{"compound": "Mn-Ni-Be-Al compound Mn3Ni2Be20Al5", "space_group": "C2", "method": "DFT (PBEsol)", "magnetic moment [μB per atom]": 0.13}